Simulation summary

PET-MAD-S 1.6 (machine-learned potential) run on francium rubidium copper telluride FrRbCu2Te2 (space group Cm) finished: frequency of the lowest Γ-point optical mode (negative values denote imaginary frequencies) = 33.90 1/cm
AM05 run on InAlPSb (space group Pmc21), neutral Sb-on-In antisite, 32-atom cell, from the pure elements (remark: doubtful: it includes the strain energy of another functional's geometry) finished: defect formation enthalpy ΔHf = 1.37 eV
r²SCAN run on LaY5Sb6 (space group C2/m), (010) surface, 19.6 Å film finished: DOS near EF (about ±0.2 eV) = 0.200 states/eV per atom
r2SCAN+D3(BJ) run on MoReS3Se (space group Cm), neutral S vacancy (site 3 of 6), 24-atom cell finished: average outward movement of the atoms coordinating the defect site = -0.035 Å, max. displacement of host atoms = 0.125 Å
r²SCAN run on intermetallic Pd2ZnIn (space group Fm-3m), neutral Zn-site vacancy, calculated in a cell of 32 atoms finished: DOS near EF (about ±0.4 eV) = 0.370 states/eV per atom
vdW-DF run on nickel silver copper oxide NiAg2CuO4 (space group P2/m), Pt at the Ni position, 1 in every 4 substituted (remark: doubtful: the smearing may have much effect on the result) finished: M_tot per cell = 0.009 μ_B, max. atomic spin moment ms = 0.004 μ_B
HSE run on (100) intermetallic CaZn3Al surface (space group I4mm), 6.2-Å-thick slab (remark: doubtful: it includes the strain energy of another functional's geometry) finished: γ_surf = 0.96 J m-2
optPBE-vdW run on palladium tin germanide Pd5SnGe (space group P4/mmm), Mg at the Sn position, 1 in every 4 substituted finished: DOS near EF (about ±0.4 eV) = 0.251 states/eV per atom
GGA-PBEsol run on (100) ordered Hg0.2Zn0.8S0.2Te0.8 surface (space group Imm2), 8.5-Å-thick slab finished: γ_surf = 0.30 J m-2
HSE run on (110) intermetallic HfTiCu surface (space group P4/mmm), 8.6-Å-thick slab finished: DOS near EF (about ±0.2 eV) = 0.766 states/eV per atom
vdW-DF-cx run on intermetallic CeIrIn5 (space group P4/mmm), Mn at the Ir position, 1 in every 4 substituted (remark: doubtful: it includes the strain energy of another functional's geometry) finished: energy of substitution = 1.50 eV
OFR2 run on ordered Ga0.8Al0.2As0.2Sb0.8 (space group Cm), neutral Ga-site vacancy (site 4 of 4), calculated in a cell of 30 atoms finished: calculated maximum gap around the Fermi energy = 0.328 eV, calculated electronic gap between occupied and empty levels = 0.000 eV